Compound & Space group & Method & Result \\
\hline
Fr$_3$Te$_3$Ti & C2/m & r2SCAN+rVV10 & shortest Ti–Te bond length 2.66 Å; shortest Fr–Te bond length 3.76 Å \\
MoRbS$_4$Tl & Cmcm & r2SCAN+rVV10 shifted to the HSE06 gap & n$_a$(589 nm) 2.95; index of refraction along b at a wavelength of 589 nm 2.87; real part of the refractive index for E ∥ c at 589 nm 3.19 \\
B$_2$BaBe$_2$O$_6$ & C2/c & HSE06 & theoretical direct gap E$_g$^dir 7.58 eV; theoretical band gap including spin-orbit coupling 7.44 eV \\
Y3Mg3RhPdCu & P-6 & r2SCAN & real part of the dielectric constant at a wavelength of 633 nm -6.5; absorptive part ε$_2$ of the complex permittivity for 633 nm light 16 \\
AgFeGa$_2$Rh$_4$ & P4/mmm & r2SCAN & magnetic moment at the Fe site 3.42 μB; magnetic moment at the Rh site 0.40 μB \\
MgGa5Al & P4/mmm & r2SCAN & second-order elastic constant C$_{11}$ 107 GPa; second-order elastic constant C$_{12}$ 29.2 GPa; second-order elastic constant C$_{13}$ 47.8 GPa; second-order elastic constant C$_{33}$ 86.1 GPa; second-order elastic constant C$_{44}$ 10.6 GPa; second-order elastic constant C$_{66}$ 21.5 GPa \\
Ba$_3$F$_2$O$_5$Tm$_2$ & I4/mmm & r2SCAN & effective mass of electrons 0.56 m_0 \\
Sr11Zn4In9 & Cmmm & r2SCAN & E$_f$ -0.44 eV/atom \\
Cr$_8$MoTa$_3$ & P3m1 & r2SCAN & density of electronic states at ε$_F$ 1.00 per eV per atom \\
Ag$_2$GaMg$_2$ & C2/m & r2SCAN & worst-axis ρ$_{0λ}$ 18.4 ×10⁻¹⁶ Ω m² \\
PuScSn$_6$ & P4/mmm & r2SCAN & shortest Sc–Sn bond length 3.21 Å; minimum Sn–Sn interatomic distance 3.21 Å; shortest Pu–Sn bond length 3.31 Å \\
Hf$_2$N$_3$Sc$_2$ & C2/m & r2SCAN & imaginary part of the dielectric constant due to interband transitions at 3 eV 8.3; imaginary part of the dielectric constant due to interband transitions at 5 eV 4.4 \\
C$_3$La$_3$Mn & Cmcm & r2SCAN & principal component of the electric field gradient at the manganese site 6.53 ×10²¹ V/m²; Mn quadrupolar asymmetry parameter η$_Q$ 0.69; absolute value of the nuclear quadrupole coupling constant of manganese 52.1 MHz; highest Mn NQR frequency 14.5 MHz \\
AlBaFO$_4$Sr$_2$ & I4/mcm & r2SCAN & average QTAIM charge of Ba 1.58 e; average QTAIM charge of Sr 1.60 e; average QTAIM charge of Al 2.52 e; average QTAIM charge of O -1.61 e; average QTAIM charge of F -0.86 e \\
AlCrO3 & R-3 & r2SCAN+U & VB1–VB2 splitting in the spin channel of the VBM 0.00 eV \\
AuGe$_3$Te$_4$ & Imm2 & r2SCAN+rVV10 & worst-axis ρ$_{0λ}$ 32.5 ×10⁻¹⁶ Ω m² \\
BaMn2(P2O7)2 & P-1 & r2SCAN+U & VB1–VB2 splitting in the spin channel of the VBM 0.67 eV \\
γ′-trinickel aluminide & Pm$\bar{3}$m & r2SCAN + spin-orbit coupling & Ni orbital magnetic moment (spin quantization axis along a) 0.019 μB \\
O$_6$PdRb$_2$Tl$_2$ & C2/m & r2SCAN & number of electrons in occupied 4d states per Pd atom 7.9; centre of gravity of the occupied Pd 4d states with respect to the top of the valence band -3.39 eV; number of electrons in occupied 2p states per O atom 4.9; centre of gravity of the occupied O 2p states with respect to the top of the valence band -2.14 eV \\
AgGa$_3$Sr & I4mm & r2SCAN & shortest Ag–Ga bond length 2.61 Å; minimum Ga–Ga interatomic distance 2.65 Å; shortest Sr–Ga bond length 3.33 Å \\
BaAg2In4 & Cmmm & r2SCAN & real part of the dielectric constant at a wavelength of 633 nm -18; absorptive part ε$_2$ of the complex permittivity for 633 nm light 22 \\
Mg$_5$Zr$_7$ & Cm & r2SCAN & average QTAIM charge of Mg 0.92 e; average QTAIM charge of Zr -0.64 e \\
Al$_2$Br$_2$Cl$_6$Mn & C2/m & r2SCAN+U+rVV10 & number of electrons in occupied 3d states per Mn atom 5.2; centre of gravity of the occupied Mn 3d states with respect to the top of the valence band -2.81 eV; number of electrons in occupied 3p states per Al atom 1.5; number of electrons in occupied 4p states per Br atom 5.4; centre of gravity of the occupied Br 4p states with respect to the top of the valence band -1.58 eV; number of electrons in occupied 3p states per Cl atom 5.5 \\
FeGaZn$_2$ & I4/mmm & r2SCAN & worst-axis ρ$_{0λ}$ 23.3 ×10⁻¹⁶ Ω m² \\